Simulation summary

formula; symmetry; functional; E_f [eV per atom]; expt.
ScHf2Sn; Cmcm; r2SCAN; -0.30; -
CuIn5S8; F-43m; HSE06; -0.67; -
La3Cu2In3; Cmcm; r2SCAN; -0.47; -
AlLa3Se6; #36; HSE06+D3; -1.99; -
Ga4Ni4Y3; #71; r2SCAN; -0.57; -
titanium(IV) sulfide; #166; rev-vdW-DF2; -1.37; TiS2 (hexagonal, P-3m1): formation enthalpy = -407.1 kJ/mol, or -1.406 eV/atom (298 K)
SbTeSe3; #2; r2SCAN+rVV10; -0.10; -
Os3Mo; #221; r2SCAN; 0.04; -
PbPt2Te3; P-3m1; optB86b-vdW; -0.36; -
Al3BC3; #194; HSE06; -0.15; -
Sc3Fe; Cmcm; r2SCAN; 0.02; -
V3NaO7; #5; r2SCAN+U; -2.43; -